First-principles data

optB88-vdW//rev-vdW-DF2 gives CH3 adsorbed on θ-CuAl2(001) with Al termination (remark: the same calculation in rev-vdW-DF2 missed its lab check) an E_ads (negative if bound) of -2.30 eV and a formation energy w.r.t. CH4(g) + H2(g) of 0.12 eV. vdW-DF2 gives thiophene adsorbed on bare RuAl(110) (not dissociated, surface concentration 1.00E14 cm-2) (remark: the same calculation in r2SCAN+rVV10 missed its lab check; at best metastable, as a reacted form is lower in r2SCAN+rVV10) an adsorption energy E_ads (negative = exothermic) of -0.76 eV. optB88-vdW//rev-vdW-DF2 predicts that Ru(C2H5)Cp(CO)2 adsorbed on Ru(0001) (remark: the same calculation in rev-vdW-DF2 missed its lab check) has an E_ads (negative if bound) of -2.64 eV and a formation energy referenced to solid Ru and gas-phase CH4, H2O and H2 of 8.30 eV. RPBE//rev-vdW-DF2 predicts that Co(tmeda)Cl2 adsorbed on Si-terminated CoSi2(111) (tmeda: tetramethylethylenediamine) (remark: the same calculation in rev-vdW-DF2 missed its lab check; some starts fell apart, so it may be short-lived) has an E_ads (negative if bound) of -0.34 eV and a formation energy E_f with respect to solid cobalt and gaseous CH4, NH3, HCl and H2 of 6.33 eV.